Computed values

DFT-r2SCAN run on TbCoGa5 [No. 123] finished: interband imaginary permittivity ε″ at 0.5 eV = 34, interband imaginary permittivity ε″ at 0.75 eV = 32, interband imaginary permittivity ε″ at 1 eV = 28, interband imaginary permittivity ε″ at 1.25 eV = 25, interband imaginary permittivity ε″ at 1.5 eV = 23, interband imaginary permittivity ε″ at 2 eV = 24